a CoPd(11-20) slab (space group R-3m, no. 166) (thickness t = 6.7 Å) was studied in DFT (LDA) (remark: doubtful: it includes the strain energy of another functional's geometry), where its surface energy equals 2.5 J/m2. Within DFT-PBEsol, Zr3WMo2N6 (space group R3, no. 146) is found to have a bulk modulus of 309 GPa. Within PBE+D3(BJ), ordered Hf0.5Ti0.5SSe (space group Pm, no. 6) is found to have an energy of formation of -1.4 eV/atom. A neutral Au-on-Se antisite (4-fold site) in a sheet of AuInSe2 (36-atom cell, from the pure elements) was studied in DFT-PBEsol (remark: doubtful: it includes the strain energy of another functional's geometry), where its defect formation energy equals 2.7 eV. Within DFT-PBEsol, ordered Sc0.5In0.5N (space group R-3m, no. 166) is found to have an elastic constant C13 of 100.1 GPa, an elastic constant C33 of 357.7 GPa and an elastic constant C44 of 85.14 GPa. a Ge-I(311) slab (8.7 Å slab, dangling bonds saturated with H) was studied in DFT-PBE, where its electron affinity equals 3.7 eV. Within r2SCAN+rVV10, an isolated sheet of tetradymite-type Bi2Se2Te (1 monolayer) (remark: doubtful: it includes the strain energy of another functional's geometry) is found to have an energy of formation of -0.3 eV/atom. a Hf2Cd(001) slab (space group I4/mmm, no. 139) (thickness t = 20.6 Å) was studied in r2SCAN+rVV10, where its work function equals 4.3 eV. a Ga2NP(11-20) slab (space group P3m1, no. 156) (thickness t = 3.6 Å) was studied in DFT (LDA), where its ionization energy equals 5.6 eV. P_S (site 2 of 5) in a sheet of ordered Hf0.4Zr0.6S2 (1 out of 20) was studied in r2SCAN+D3(BJ)-ATM (remark: doubtful), where its net spin moment of the cell equals 0.333 μB and its largest spin moment on one atom equals 0.069 μB. Ni3ZnPt2 (space group C2/m, no. 12) was studied in DFT-PBE, where its volume equals 13 Å³/atom. an AlN(110) slab (space group F-43m, no. 216) (thickness t = 9.3 Å) was studied in PBEsol+D3(BJ) (remark: doubtful: it includes the strain energy of another functional's geometry), where its surface energy equals 2.9 J/m2. Sc2ZnAl (space group Fm-3m, no. 225) was studied in LDA (VWN), where its density of states within about 0.2 eV of the Fermi level equals 0.630 states/eV per atom and its mean Fermi velocity equals 3.259 10⁵ m/s. Within DFT-PBE, BaYbPBr (space group R3m, no. 160) is found to have a lowest optical phonon at the zone centre (negative if imaginary) of 57.45 cm⁻¹ and a mean electronic relative permittivity of 5.878. The (11-20) surface of InBNP (space group R3m) (8.5 Å film) was studied in DFT-PBE, where its ionization energy equals 4.8 eV. a hcp Ru(11-20) slab (thickness t = 5.4 Å) was studied in SevenNet-l3i5 (machine-learned potential), where its surface energy equals 3.6 J/m2. Within HSE06@PBE, a zinc-blende Si0.5Ge0.5(110) slab (space group F-43m, no. 216) (13.8 Å slab, dangling bonds saturated with H) is found to have an electron affinity of 3.3 eV. An isolated sheet of ordered PtSe0.75S0.75Te0.5 was studied in PBE+D3(BJ) (remark: doubtful), where its electron affinity equals 4.7 eV. Within DFT-PBE, a TiTaGe2(010) slab (space group Amm2, no. 38) (thickness t = 4.5 Å) is found to have a work function of 3.6 eV. A sheet of Sb4SeS5 (space group Cm) (2 layers) was studied in PBE+D3(BJ), where its mean distance to the nearest neighbour equals 2.699 Å, its height between the outermost atoms equals 15.81 Å and its mean spacing of the layers equals 9.170 Å. an YNi2Ge2(100) slab (space group I4/mmm, no. 139) (thickness t = 4.1 Å) was studied in MACE-MPA-0 (machine-learned potential), where its surface energy equals 1.3 J/m2. In4Se3S (space group C2/m) was studied in r2SCAN+D3(BJ), where its volume equals 29 Å³/atom. zinc-blende GaP (space group F-43m, no. 216) was studied in PBE0@PBE, where its calculated band gap equals 2.9 eV. Experimentally, it has a band gap of 2.26 eV (approximate). Within r2SCAN+D3(BJ), Bi_Te in ZrPtSe3Te (space group P3m1, no. 156) (1 out of 4) is found to have a density of states within about 0.4 eV of the Fermi level of 0.343 states/eV per atom. The (110) surface of ZrTaC2 (space group P4/mmm) (6.9 Å film) was studied in DFT-r2SCAN, where its work function equals 3.3 eV. An isolated sheet of 2H-SnS2 (1 monolayer) was studied in TPSS (remark: doubtful: it includes the strain energy of another functional's geometry), where its energy of formation equals -0.4 eV/atom. Neutral P_Sb in Ga3PAsSb (space group Imm2, no. 44) (30-atom host supercell, chemical potentials taken from the elemental phases) was studied in DFT-PBEsol, where its defect formation energy equals -0.7 eV. TiSn3S4Te3Se (space group Cm, no. 8) was studied in PET-OMat-S (machine-learned potential), where its bulk modulus equals 18 GPa. a FeCoB(010) slab (space group Ima2, no. 46) (thickness t = 10.0 Å) was studied in DFT-PBEsol, where its net moment equals 1.0 μB/atom. Within PBE+D3(BJ), H2Cd2O2BrCl (space group P3m1) is found to have a calculated widest gap near the Fermi level of 1.728 eV and a calculated gap between filled and empty levels of 1.728 eV. Within DFT-r2SCAN, NaHgH3 (space group Pm-3m, no. 221) is found to have a density of states within about 0.4 eV of the Fermi level of 0.103 states/eV per atom. Within DFT-r2SCAN, Ga substituting for Cd (site 2 of 3) in MgCd3Te4 (space group R3m) (1 in 12) (remark: doubtful: it includes the strain energy of another functional's geometry) is found to have a substitution energy of 1.2 eV.